Computed values

[r2SCAN] CsZnBi (space group #129): calculated density = 6.259 g/cm^3, average nearest-neighbor distance = 3.187 Å, lattice parameter along the a axis = 4.919 Å, lattice constant c = 8.932 Å, avg. NN distance at the Cs site (9 neighbors) = 3.895 Å
[PBEsol] AuNiGa2 (space group #156): calculated density = 10.95 g/cm^3, average nearest-neighbor distance = 2.551 Å, lattice parameter along the a axis = 2.901 Å, lattice constant c = 8.224 Å, Ga-site bond distance averaged over the first neighbor shell = 2.750 Å